{"compound": "TiWCr2", "space_group": "Fm-3m", "method": "r²SCAN", "N(E) within ~0.2 eV of EF [states/eV per atom]": 1.054, "mean carrier speed at the Fermi energy [10⁵ m/s]": 4.139, "arithmetic mean of the Voigt and Reuss shear moduli [GPa]": 62.66, "Young's modulus E in the Hill approximation [GPa]": 172.9, "elastic tensor component C11 [GPa]": 383.1, "elastic tensor component C12 [GPa]": 167.1}
{"compound": "ZrGeO4", "space_group": "I41/a", "system": "+1.5% biaxial strain in the (001) plane, other dimensions held", "method": "PET-MAD-S 1.6 (machine-learned potential)", "strain energy [meV atom⁻¹]": 8.198, "average in-plane normal stress (+ tensile, − compressive) [GPa]": 8.095}
{"compound": "NbNiCo4", "space_group": "F-43m", "method": "r²SCAN+SOC", "N(E) within ~0.2 eV of EF [states/eV per atom]": 1.212, "maximum site-projected spin moment [μ_B]": 1.617, "largest orbital moment magnitude on any atom [μ_B]": 0.068}
{"compound": "ZnBi2ZrO6", "space_group": "R3", "method": "LDA+U", "remark": "doubtful", "mh* (harmonic average over directions) [m_e]": 1.997}
{"compound": "Hg4S2SeTe", "space_group": "I-4", "method": "r²SCAN", "remark": "without LO-TO splitting", "highest optical phonon frequency at Γ [1/cm]": 252}
{"compound": "ordered In0.75Al0.25Bi", "space_group": "Pm", "method": "optB88-vdW", "N(E) within ~0.2 eV of EF [states/eV per atom]": 0.057}
{"compound": "SrAu2Si2", "space_group": "I4/mmm", "method": "r²SCAN+SOC", "formation energy per atom [eV per atom]": -0.54}
{"compound": "c-titanium disulphide", "method": "r²SCAN", "lattice parameter a [Å]": 9.809, "density ρ [g/cm^3]": 3.152, "average nearest-neighbour interatomic distance [Å]": 2.428, "average bond length from Ti to its 6 closest atoms [Å]": 2.428, "experiment": "TiS2 (P-3m1): density 3.28 g/cm³"}
{"compound": "MgCd2SSe2", "space_group": "P3m1", "method": "LAK", "average electron effective mass [m_e]": 0.24}
{"compound": "Si4Ge3Sn", "space_group": "Cm", "system": "-3% biaxial strain in the (001) plane", "method": "WC", "N(E) within ~0.2 eV of EF [states/eV per atom]": 0.072}
{"compound": "Sr2CuO4", "space_group": "I4/mmm", "system": "external pressure of 16 GPa", "method": "r²SCAN", "N(E) within ~0.2 eV of EF [states/eV per atom]": 0.169}
{"compound": "wurtzite aluminium nitride", "space_group": "P6_3mc", "method": "SCAN0", "theoretical band gap [eV]": 6.74, "experiment": "band gap 6.23 eV (300 K)"}
{"compound": "BeZnTe2", "space_group": "Pmn2_1", "method": "PET-OMat-S+D3(BJ) (machine-learned potential)", "cell volume per atom [Å3/atom]": 24.8}
{"compound": "LaPd2Cd", "space_group": "R-3m", "method": "PET-OMat-S (machine-learned potential)", "cell volume per atom [Å3/atom]": 22.5}
{"compound": "SnPb3Se3Te", "space_group": "R3m", "method": "HSE06", "formation energy per atom [eV per atom]": -0.40}
{"compound": "copper germanium telluride", "space_group": "Imm2", "method": "r²SCAN", "remark": "metallic, and in good metals electrons carry most of the heat; the lattice part leaves out scattering by electrons, so may be too high", "electronic contribution to the thermal conductivity (WF law, PBEsol with SOC, 300 K) [W/m·K]": 9.800, "minimum optical phonon frequency ω_min at the Γ point (imaginary modes negative) [1/cm]": 48.69, "directionally averaged lattice thermal conductivity κL at 300 K [W/m·K]": 9.139, "direction-averaged lattice contribution to the thermal conductivity at 300 K with every element isotopically pure [W/m·K]": 9.356, "experiment": "Cu2GeTe3 (phase not stated): thermal conductivity 0.13 W/(cm K) (300 K, with excess Ge)"}
{"compound": "Ag2Au", "space_group": "I4/mmm", "method": "HSE06", "formation energy per atom [eV per atom]": -0.05}
{"compound": "TaCr2N", "space_group": "Cmmm", "method": "r²SCAN+rVV10", "cell volume per atom [Å3/atom]": 11.5}
{"compound": "MgHfN2", "space_group": "I4_1/amd", "method": "WC", "formation energy per atom [eV per atom]": -1.82}
{"compound": "TeSbBr", "space_group": "P3m1", "method": "rev-vdW-DF2", "formation energy per atom [eV per atom]": -0.49}
{"compound": "RbSrRhF6", "space_group": "P312", "method": "HISS", "remark": "doubtful", "mh* (harmonic average over directions) [m_e]": 8.752}
{"compound": "YRhIn2", "space_group": "Cmcm", "system": "+0.8% biaxial strain in the (100) plane", "method": "HSE06", "N(E) within ~0.2 eV of EF [states/eV per atom]": 0.466, "strain energy [meV atom⁻¹]": 0.701, "average in-plane normal stress (+ tensile, − compressive) [GPa]": 0.607}
{"compound": "ordered SiTe0.5S1.5", "space_group": "C2", "method": "r²SCAN", "mh* (harmonic average over directions) [m_e]": 1.685, "arithmetic mean of the Voigt and Reuss shear moduli [GPa]": 18.40, "Young's modulus E in the Hill approximation [GPa]": 44.78, "maximum zone-centre vibrational frequency of the computational cell [1/cm]": 523.7, "mixing energy relative to SiS2 and SiTe2 in the I-42d structure [meV atom⁻¹]": 32.13, "ν (Hill average)": 0.217}
{"compound": "Zn2SbBr", "space_group": "I-42d", "method": "HSE06", "theoretical band gap [eV]": 1.80}